Computed values

Task: estimate the r2SCAN result for interstitial O in a stack of monoclinic HfO2(001) between TaN(001) electrodes (1.9 Å from the electrode's outer plane at interface 1, 7.5×10¹³ per cm²) (remark: one site in one model; the defect moves or rebonds away from this site).
Answer: number of Bader electrons that the electrode gains from the defect -0.01, length of the O atom's shortest bond, to Hf 2 Å and Bader charge of the O atom -1.30 e

Task: estimate the scalar-relativistic CCSD(T) result for a two-atom system of uncharged Ru and Sn in free space (lowest-energy electronic solution found, vs. two non-interacting atoms) (remark: not checked against measurements).
Answer: interaction energy (1 Å apart) 244.3 eV, interaction energy (1.1 Å apart) 159.9 eV, interaction energy (1.2 Å apart) 104.5 eV, interaction energy (1.3 Å apart) 67.79 eV, interaction energy (1.4 Å apart) 43.32 eV and interaction energy (1.5 Å apart) 28.05 eV

Q: What does r²SCAN+rVV10//rev-vdW-DF2 give for COOH adsorbed on Mo(110) with an O precoverage of 10.7 nm⁻² (cell cross-section 1.12 nm^2) (remark: the same calculation in rev-vdW-DF2 missed its lab check on clean surfaces; the layer has a lower arrangement that the search missed)?
A: The formation energy (against H2O(g), CH4(g) and H2(g)) is 0.71 eV and the change in adsorption energy from the clean surface (positive if weaker) is 0.10 eV.

Task: estimate the HSE06 on r²SCAN+rVV10 geometries result for an antipolar o-ZrO₂ (100) film (Pbca, freestanding, 6 cation layers thick) (indexing cell 10.1 Å × 5.3 Å × 5.1 Å, NH₃ uptake of 2 per 27 Å² per side) (remark: not checked against measurements; sensitive to the arrangement of H; the k-mesh can miss a band edge).
Answer: ionisation energy (mean of both faces) 5.32 eV

Task: estimate the r²SCAN-D4//ωB97X-D3(BJ) result for gaseous (COF)2 (name: oxalyl fluoride) (remark: not checked against measurements).
Answer: vertical electron affinity 0.97 eV and anion vertical detachment energy 2.17 eV

Task: estimate the ωB97M-V//ωB97X-D3(BJ) result for the gas-phase ligand exchange AlH(CH3)2 + AlCl3 → AlH(CH3)Cl + Al(CH3)Cl2 (remark: not checked against measurements).
Answer: reaction enthalpy at 298 K -31.8 kJ/mol, Gibbs energy of reaction at 100 °C and 1 bar -37.1 kJ/mol, Gibbs energy of reaction at 200 °C and 1 bar -38.5 kJ/mol, Gibbs energy of reaction at 300 °C and 1 bar -39.8 kJ/mol and Gibbs energy of reaction at 400 °C and 1 bar -41.2 kJ/mol

Task: estimate the BEEF-vdW on rescaled rev-vdW-DF2 geometries result for the (0001) face of titanium with one ruthenium atom incorporated substitutionally in its first atomic layer (remark: the same calculation in rev-vdW-DF2 missed its lab check on pure metals; magnetic, but relaxed without spin).
Answer: substitution energy (Ru taken from solid Ru, Ti returned to solid Ti) -0.96 eV and segregation energy (from the like site 4.5 Å deep, negative if this site is favored) -0.46 eV

Q: What does ωB97M(2)//PBE0-D3(BJ) give for the gas-phase reaction WPhCl5 → WCl5 + Ph (remark: not checked against measurements; spin-orbit coupling is treated only roughly)?
A: The bond dissociation enthalpy at 298 K is 148.4 kJ/mol.

Q: What does PBEsol on rescaled r²SCAN geometries (VASP) give for an As vacancy at the coherent (111) twin boundary in boron arsenide (BAs) (space group F4̄3m, No. 216) (rotation twin, charge state +1, relative to the same bulk site on the lower-energy side of the polar boundary) (remark: not checked against measurements; uncertain by about 0.005 eV from the potential step across the fault)?
A: The site energy (1.1 Å from the fault's middle towards the cation face, in hexagonal stacking) is 0.091 eV, the site energy (1.7 Å from the fault's middle towards the anion face, in cubic stacking) is 0.023 eV and the site energy (4.5 Å from the fault's middle towards the anion face, in cubic stacking) is 0.006 eV.

Q: What does LAK on r²SCAN geometries give for an O atom (bonded to 1 In and 3 Zn; 3.65 Å from the defect) at interstitial H (charge +1; as a hydroxyl; nearest metals Zn at 2.3 Å, Zn at 2.5 Å, In at 2.7 Å, Zn at 2.7 Å and In at 2.9 Å) in a-InZnO (In:Zn = 1:1) (remark: such values missed their lab check; a learned potential made the glass; includes a lasting rearrangement of the glass)?
A: The quadrupole coupling C_Q of ¹⁷O is -1.34 MHz.

Q: What does a mean-field microkinetic model on rev-vdW-DF2 (worse than guessing on published processes) give for thermal ALD of NiSi2 on Si-terminated NiSi2(111) from NiCp2, then SiCl4, then H2 (doses: 10 Pa for 2 s then 100 Pa for 10 s then 100 Pa for 10 s, with 5 s purges) (remark: this model missed its lab check; growth from the precursor alone may be false; the model has no sink for the precursor's carbon, so any that stays limits growth; saturation is unsure, as dense layers rebuild the surface; no growth of NiSi2, with solid SiC favoured; that may be false, as this functional puts deposition too far uphill; not yet steady)?
A: The net Ni growth per cycle (200 °C) is 0.020 atoms/nm² and the net Si growth per cycle (200 °C) is 0.00 atoms/nm².

Q: What does PBE0-D3(BJ)//ωB97X-D3(BJ) give for the gas-phase abstraction Ir(MeCp)(cod) + OH → Ir(cyclo[C(CH2)CHCHCHCH])(cod) + H2O (cod: 1,5-cyclooctadiene) (remark: the same calculation in ωB97M-V missed its lab check on activation energies)?
A: The activation enthalpy at 298 K (from separated reactants, doublet path) is -31.2 kJ/mol.